Calculated properties

Fe3SO6 (#146), at 10 GPa; PBEsol; magnetic moment per atom: 0.40 μ_B/atom
HfTi3Si3Ge (#6); LDA; V/N: 15.1 Å3/atom
PbSbS2Br (C2/m); PBE; calculated band gap Eg: 1.22 eV
Hf2Ta3C5 (#12); PBE; V/N: 11.7 Å3/atom
Pb2CdSeTe2 (P-3m1); PBE (remark: doubtful: the gap is so narrow that the bands may be inverted); reciprocal of the direction-averaged inverse hole effective mass: 0.464 m_e
CdSn4S5 (#139), -0.75% biaxial strain in the (001) plane; MACE-MPA-0 (machine-learned potential); V/N: 25.6 Å3/atom
BaSrZr2O6 (#225), -2.4% biaxial strain in the (001) plane, other dimensions held; LDA; mean distance to the closest neighbouring atom: 2.190 Å; shortest bond length from Ba to its first coordination sphere: 2.848 Å; longest Ba bond length in the first coordination shell: 2.883 Å
Rb2CdSe2O6 (#166); revTPSS (remark: doubtful); reciprocal of the direction-averaged inverse hole effective mass: 7.090 m_e